DFT results

We ran r2SCAN+rVV10 on a shorted capacitor of polar (Pca21) Hf0.5Zr0.5O2 (001) between Mo(110) electrodes (8 cation planes thick, ordered alloy, bcc Mo strained to fit the film, abrupt single-domain model, polarization counted from cubic fluorite, with 1/6 O removed for each outermost cation at its top interface, polarized toward the top interface) (remark: not checked against measurements) and found that its zero-field P$_{z}$ of the mid-film structure (cubic fluorite reference) is 54.4 μC/cm², its electric flux density at the center of the film is 54.1 μC/cm², its mid-film ε$_{⊥}$ (vs. bulk clamped to the film's in-plane lattice) is -0.1 % and its mean cation–anion relative polar displacement along the plane normal in the bulk is 0.29 Å. When an O atom (bonded to 3 Ga; 3.22 Å from the defect) at an O vacancy holding one H (charge -1; as H on metal; the missing O was bonded to 3 Ga; nearest metals Ga at 1.7 Å, Ga at 1.9 Å, Ga at 2.3 Å, Ga at 3.4 Å and Ga at 3.6 Å) in amorphous Ga$_{2}$O$_{3}$ is calculated with LAK on r2SCAN geometries (remark: such values missed their lab check; a learned potential made the glass; metals trap two of the electrons, and in HSE06 such forms are almost never as stable as charge +1), the C_Q (e²qQ/h) of ¹⁷O is 4.50 MHz. When the gas-phase dissociative electron attachment e⁻ + VCl3(SMe) → VCl3 + SMe⁻ is calculated with r2SCAN-D4//ωB97X-D3(BJ) (remark: not checked against measurements), the reaction threshold energy from thermochemistry at 0 K is 0.92 eV. We ran ωB97X-D3(BJ) on gaseous Ti(allyl)Cl3 (name: (allyl)trichlorotitanium) and found that its Hirshfeld charge on Ti is 0.40 e, its sum of Hirshfeld atomic charges over the allyl ligand is 0.09 e, its least positive Hirshfeld partial charge among the chlorine atoms is -0.17 e and its most positive chlorine Hirshfeld atomic charge is -0.15 e.